r2SCAN run on amorphous Ga-Zn-O with Ga:Zn = 5:1, Ga atom (neighbours O at 1.81, 1.84 and 1.85 Å; H at 1.59 Å; nearest metal Ga at 3.06 Å; 1.59 Å from the defect) at an O vacancy holding one H (charge 0; as H on metal; the missing O was bonded to 3 Ga and 1 Zn; nearest metals Ga at 1.6 Å, Ga at 1.9 Å, Ga at 2.3 Å, Zn at 2.7 Å and Ga at 3.4 Å) (remark: not checked against measurements; a learned potential made the glass; this method's Ga and In couplings were 30 to 70% too small in two measured radicals; the isotropic part lacks core polarization; this form is never the stable one in HSE06) finished: A_iso(⁶⁹Ga) = 493 MHz, principal value of A(⁶⁹Ga) with the smallest magnitude = 470 MHz, intermediate-magnitude ⁶⁹Ga A-tensor principal component = 471 MHz, largest-magnitude ⁶⁹Ga A-tensor principal component = 537 MHz
transition-state theory with Eckart tunneling on PW6B95-D3(BJ)//ωB97X-D3(BJ) run on gas-phase reaction CoCp(CO)2 + SiCl(OSiH3)3 → CoCl(CO)2 + Si(OSiH3)3(cyclo[CHCHCHCHCH]), second reactant: a molecular model of a chloride; surface modeled: silica (remark: not checked against measurements; needs a change of spin, so may be far slower) finished: log10 k (k in cm³ molecule⁻¹ s⁻¹, 100 °C, triplet path, high-pressure limit) = -34.4, log10 k (k in cm³ molecule⁻¹ s⁻¹, 200 °C, triplet path, high-pressure limit) = -30.6, log10 k (k in cm³ molecule⁻¹ s⁻¹, 300 °C, triplet path, high-pressure limit) = -28.1, log10 k (k in cm³ molecule⁻¹ s⁻¹, 400 °C, triplet path, high-pressure limit) = -26.2